Calculated properties

MgAlBO4 in Pnma
functional: HSE06 (on a learned potential's structures, which DFT didn't relax again where its forces were small, with any size correction from that potential's own relaxations, and in HSE06's lattice)
HSE06 diffusion barrier for interstitial copper along the most favourable path: 0.57 eV

SrAlSiN3 in P21, no. 4
functional: a search for hops corrected in HSE06 (with a learned potential, which alone relaxed some or all structures)
HSE06 diffusion barrier for interstitial copper along the most favourable path: 1.481 eV

CrVMoO7 (chromium vanadium molybdenum oxide) in P-1, no. 2, ion: Cu, by: interstitial, directions: 1
functional: a search for hops corrected in HSE06 (with a learned potential, which alone relaxed some or all structures)
HSE06 diffusion barrier for interstitial copper along the most favourable path: 1.421 eV

GaOF in P41212, no. 92
functional: HSE06 (on a learned potential's structures, which DFT didn't relax again where its forces were small, with any size correction from that potential's own relaxations, and in HSE06's lattice)
HSE06 diffusion barrier for interstitial copper along the most favourable path: 0.057 eV

calcium metavanadate in C2/m, no. 12
functional: a search for hops corrected in HSE06 (with a learned potential, which alone relaxed some or all structures)
remark: here with no correction for the supercell's size
HSE06 diffusion barrier for interstitial copper along the most favourable path: 0.335 eV

CaY2O4 (calcium yttrium oxide) in Fd-3m, no. 227
functional: HSE06 (on a learned potential's structures, which DFT didn't relax again where its forces were small, with any size correction from that potential's own relaxations, and in HSE06's lattice)
HSE06 diffusion barrier for interstitial copper along the most favourable path: 0.572 eV

LiTaTeO6 in R3, no. 146
functional: HSE06 (on a learned potential's structures, which DFT didn't relax again where its forces were small, with any size correction from that potential's own relaxations, and in HSE06's lattice)
remark: here with no correction for the supercell's size
HSE06 diffusion barrier for interstitial copper along the most favourable path: 1.731 eV

LaSm3Fe4O12 (lanthanum samarium iron oxide) in Pm, no. 6, ion: Cu, by: interstitial, directions: 1
functional: a search for hops corrected in HSE06 (with a learned potential, which alone relaxed some or all structures)
HSE06 diffusion barrier for interstitial copper along the most favourable path: 0.392 eV

calcium pyroantimonate in Imma, no. 74
functional: a search for hops corrected in HSE06 (with a learned potential, which alone relaxed some or all structures)
HSE06 diffusion barrier for interstitial copper along the most favourable path: 0.865 eV

barium digermanate in Cmce, no. 64
functional: a search for hops corrected in HSE06 (with a learned potential, which alone relaxed some or all structures)
HSE06 diffusion barrier for interstitial copper along the most favourable path: 0.236 eV

BaEr2NiO5 in Immm
functional: a search for hops corrected in HSE06 (with a learned potential, which alone relaxed some or all structures)
HSE06 diffusion barrier for interstitial copper along the most favourable path: 1.16 eV

ordered Mg0.5Hg0.5O in R-3m, no. 166
functional: a search for hops corrected in HSE06 (with a learned potential, which alone relaxed some or all structures)
HSE06 diffusion barrier for interstitial copper along the most favourable path: 0.747 eV

Y2ZrO5 (yttrium zirconium oxide) in Cmcm, no. 63, ion: Cu, by: interstitial, directions: 1
functional: a search for hops corrected in HSE06 (with a learned potential, which alone relaxed some or all structures)
HSE06 diffusion barrier for interstitial copper along the most favourable path: 1.271 eV

indium(II) oxide in I4/mmm, no. 139
functional: a search for hops corrected in HSE06 (with a learned potential, which alone relaxed some or all structures)
HSE06 diffusion barrier for interstitial copper along the most favourable path: 0.282 eV

Ba2Ga6O11 (barium gallium oxide) in Pnnm, no. 58
functional: HSE06 (on a learned potential's structures, which DFT didn't relax again where its forces were small, with any size correction from that potential's own relaxations, and in HSE06's lattice)
HSE06 diffusion barrier for interstitial copper along the most favourable path: 1.637 eV

Bi2MgMnO6 in R3
functional: a search for hops corrected in HSE06 (with a learned potential, which alone relaxed some or all structures)
HSE06 diffusion barrier for interstitial copper along the most favourable path: 1.028 eV